{"formula": "ordered Hf0.5Zr0.5O2", "sg": "Pc", "case": "nearest-neighbor Mg_Hf–W_Hf pair, alloy with ordered site occupancies, energetically preferred defect structure taken separately for each charge", "xc": "HSE06", "remark": "the supercell may bias an open shell's anisotropy; not checked against measurements", "sensitivity of the defect formation energy to biaxial tensile strain in the (001) plane, charge state -1, electron chemical potential at the VBM [meV/%]": 62, "linear coefficient of E_f(ε) for uniaxial stress in the [100] direction, ε > 0 in tension, charge state -1, εF at the VBM [meV/%]": 32}
{"formula": "baddeleyite-type HfO2", "case": "nearest-neighbor Sn_Hf–Y_Hf pair, most favourable atomic arrangement for each defect charge", "xc": "HSEsol", "remark": "the supercell may bias an open shell's anisotropy; not checked against measurements", "strain derivative of the formation energy in charge state 0 under tensile biaxial strain in the (001) plane [meV/%]": -91, "formation energy change per unit tensile strain under [100] uniaxial stress, defect charge 0 [meV/%]": -22}
{"formula": "monoclinic ZrO2", "case": "nearest-neighbor Ti_Zr–V_O pair, most favourable atomic arrangement for each defect charge", "xc": "DD-r2SCAN", "remark": "the supercell may bias an open shell's anisotropy; not checked against measurements", "sensitivity of the defect formation energy to biaxial tensile strain in the (001) plane, charge state +1, electron chemical potential at the VBM [meV/%]": 89, "linear coefficient of E_f(ε) for uniaxial stress in the [100] direction, ε > 0 in tension, charge state +1, εF at the VBM [meV/%]": 35}
{"formula": "β-Ga2O3", "case": "nearest-neighbor Be_Ga–Zr_Ga pair, most favourable atomic arrangement for each defect charge", "xc": "HSE06", "remark": "the supercell may bias an open shell's anisotropy; not checked against measurements", "sensitivity of the defect formation energy to biaxial tensile strain in the (001) plane, charge state +1, electron chemical potential at the VBM [meV/%]": -3, "linear coefficient of E_f(ε) for uniaxial stress in the [100] direction, ε > 0 in tension, charge state +1, εF at the VBM [meV/%]": 1}
{"formula": "cubic Y2O3", "sg": "Ia-3", "case": "nearest-neighbor Al_Y–V_Y pair, most favourable atomic arrangement for each defect charge", "xc": "HSE06", "remark": "not checked against measurements", "min. slope of formation energy vs. (001) biaxial tensile strain across orientational variants of the defect, q = -3, EF = VBM [meV/%]": -132, "(dE_f/dε_∥)_max over orientations, (001) biaxial strain, tension positive, q = -3, EF = E_VBM [meV/%]": 7, "strain sensitivity of the defect formation energy under [110] uniaxial tensile stress, signed minimum over orientations (q = -3, Fermi level at VBM) [meV/%]": -134, "upper limit over orientations of the formation energy vs. tensile strain slope, uniaxial stress along [110], charge -3, Fermi energy at the valence band edge [meV/%]": 88}